Relaxed structures from a DFT study of a free-standing 2.33 nm diameter [100] nanowire of NiAl (Pm-3m); 104 atoms per repeat

They can include metastable forms, forms that only their symmetry keeps from distorting, and reference structures, such as a clean host or a free molecule. Many lattices were held, and may come from another functional.

A wire (52 Al and 52 Ni atoms), relaxed in PBEsol:
104
Lattice="2.8616 0 0 0 34.4 0 0 -17.2 29.7913" pbc="T F F"
Al 1.431 6.024 3.619
Al 1.431 9.094 3.555
Ni 0 7.593 4.837
Ni 0 10.441 4.933
Ni 0 4.742 5.046
Ni 0 13.219 5.072
Al 1.431 3.195 6.293
Al 1.431 9.002 6.339
Al 1.431 11.841 6.338
Al 1.431 14.744 6.307
Al 1.431 6.177 6.369
Ni 0 1.926 7.82
Ni 0 4.721 7.768
Ni 0 7.583 7.809
Ni 0 10.421 7.785
Ni 0 13.244 7.819
Ni 0 16.033 7.852
Al 1.431 0.393 9.082
Al 1.431 17.57 9.144
Al 1.431 3.28 9.18
Al 1.431 6.135 9.195
Al 1.431 9 9.209
Al 1.431 11.832 9.208
Al 1.431 14.682 9.206
Ni 0 -0.862 10.621
Ni 0 1.863 10.612
Ni 0 4.704 10.604
Ni 0 7.558 10.624
Ni 0 10.418 10.634
Ni 0 13.251 10.636
Ni 0 16.064 10.652
Ni 0 18.783 10.676
Al 1.431 -2.291 11.891
Al 1.431 3.284 12.03
Al 1.431 6.126 12.037
Al 1.431 0.459 12.059
Al 1.431 8.981 12.055
Al 1.431 11.825 12.057
Al 1.431 14.676 12.056
Al 1.431 17.552 12.083
Ni 0 -1.069 13.473
Ni 0 1.892 13.477
Ni 0 4.705 13.459
Ni 0 7.536 13.457
Ni 0 10.407 13.476
Ni 0 13.25 13.467
Ni 0 16.06 13.489
Ni 0 18.879 13.468
Al 1.431 -2.402 14.896
Al 1.431 0.424 14.896
Al 1.431 3.298 14.896
Al 1.431 6.129 14.896
Al 1.431 8.969 14.896
Al 1.431 11.823 14.896
Al 1.431 14.668 14.896
Al 1.431 17.604 14.896
Ni 0 -1.069 16.318
Ni 0 1.892 16.314
Ni 0 4.705 16.332
Ni 0 7.537 16.334
Ni 0 10.407 16.315
Ni 0 13.25 16.324
Ni 0 16.06 16.303
Ni 0 18.879 16.323
Al 1.431 0.459 17.732
Al 1.431 8.981 17.736
Al 1.431 11.825 17.735
Al 1.431 14.676 17.735
Al 1.431 17.552 17.708
Al 1.431 3.284 17.761
Al 1.431 6.126 17.755
Al 1.431 -2.291 17.901
Ni 0 16.064 19.14
Ni 0 18.783 19.116
Ni 0 -0.862 19.17
Ni 0 1.863 19.179
Ni 0 4.704 19.188
Ni 0 7.558 19.167
Ni 0 10.417 19.157
Ni 0 13.251 19.155
Al 1.431 3.28 20.611
Al 1.431 6.135 20.597
Al 1.431 9 20.582
Al 1.431 11.832 20.584
Al 1.431 14.682 20.586
Al 1.431 17.57 20.648
Al 1.431 0.393 20.709
Ni 0 16.032 21.94
Ni 0 1.925 21.971
Ni 0 4.721 22.023
Ni 0 7.584 21.983
Ni 0 10.421 22.007
Ni 0 13.244 21.972
Al 1.431 6.177 23.422
Al 1.431 3.195 23.499
Al 1.431 9.003 23.453
Al 1.431 11.841 23.453
Al 1.431 14.744 23.485
Ni 0 4.742 24.745
Ni 0 13.219 24.72
Ni 0 10.441 24.859
Ni 0 7.593 24.954
Al 1.431 6.024 26.172
Al 1.431 9.094 26.237

A wire (52 Al and 52 Ni atoms), relaxed in r2SCAN:
104
Lattice="2.8616 0 0 0 34.4 0 0 -17.2 29.7913" pbc="T F F"
Al 1.431 6.025 3.625
Al 1.431 9.096 3.561
Ni 0 7.594 4.829
Ni 0 10.437 4.935
Ni 0 4.743 5.039
Ni 0 13.223 5.067
Al 1.431 3.204 6.299
Al 1.431 9.003 6.339
Al 1.431 11.84 6.338
Al 1.431 14.735 6.316
Al 1.431 6.175 6.366
Ni 0 1.922 7.82
Ni 0 4.724 7.766
Ni 0 7.584 7.806
Ni 0 10.425 7.785
Ni 0 13.243 7.819
Ni 0 16.034 7.849
Al 1.431 0.397 9.088
Al 1.431 3.279 9.176
Al 1.431 6.135 9.193
Al 1.431 8.998 9.209
Al 1.431 11.833 9.207
Al 1.431 14.684 9.206
Al 1.431 17.562 9.152
Ni 0 -0.865 10.618
Ni 0 1.864 10.613
Ni 0 4.704 10.604
Ni 0 7.559 10.625
Ni 0 10.416 10.635
Ni 0 13.251 10.634
Ni 0 16.065 10.656
Ni 0 18.784 10.673
Al 1.431 -2.284 11.885
Al 1.431 3.283 12.028
Al 1.431 6.127 12.035
Al 1.431 0.457 12.056
Al 1.431 8.98 12.055
Al 1.431 11.826 12.055
Al 1.431 14.677 12.055
Al 1.431 17.549 12.082
Ni 0 -1.076 13.47
Ni 0 1.894 13.472
Ni 0 4.705 13.461
Ni 0 7.534 13.456
Ni 0 10.411 13.473
Ni 0 13.252 13.466
Ni 0 16.058 13.488
Ni 0 18.876 13.469
Al 1.431 -2.391 14.896
Al 1.431 0.426 14.896
Al 1.431 3.297 14.896
Al 1.431 6.131 14.896
Al 1.431 8.968 14.896
Al 1.431 11.824 14.896
Al 1.431 14.668 14.896
Al 1.431 17.596 14.896
Ni 0 -1.076 16.321
Ni 0 1.894 16.319
Ni 0 4.705 16.331
Ni 0 7.534 16.335
Ni 0 10.411 16.318
Ni 0 13.252 16.325
Ni 0 16.058 16.303
Ni 0 18.876 16.322
Al 1.431 0.457 17.735
Al 1.431 8.98 17.736
Al 1.431 11.826 17.736
Al 1.431 14.676 17.736
Al 1.431 17.549 17.709
Al 1.431 3.283 17.763
Al 1.431 6.127 17.756
Al 1.431 -2.284 17.906
Ni 0 16.065 19.135
Ni 0 18.784 19.118
Ni 0 -0.865 19.173
Ni 0 1.864 19.178
Ni 0 4.704 19.187
Ni 0 7.559 19.166
Ni 0 10.416 19.156
Ni 0 13.251 19.157
Al 1.431 3.279 20.615
Al 1.431 6.135 20.599
Al 1.431 8.998 20.583
Al 1.431 11.833 20.585
Al 1.431 14.684 20.586
Al 1.431 17.562 20.64
Al 1.431 0.397 20.704
Ni 0 16.034 21.942
Ni 0 1.924 21.972
Ni 0 4.723 22.025
Ni 0 7.584 21.985
Ni 0 10.425 22.006
Ni 0 13.242 21.973
Al 1.431 6.175 23.425
Al 1.431 3.204 23.493
Al 1.431 9.003 23.453
Al 1.431 11.84 23.453
Al 1.431 14.735 23.476
Ni 0 13.224 24.724
Ni 0 4.742 24.752
Ni 0 10.436 24.857
Ni 0 7.594 24.962
Al 1.431 6.025 26.166
Al 1.431 9.096 26.23
